Q: What does GGA-PBEsol give for SnPbGeSi [Pmm2] (1 + 1 superlattice)?
A: The electronic DOS in a window of about ±0.4 eV centered on the Fermi energy is 0.094 states/eV per atom.

Task: estimate the r²SCAN result for TiZnCSe [Pmm2, orthorhombic].
Answer: electronic DOS in a window of about ±0.4 eV centered on the Fermi energy 0.123 states/eV per atom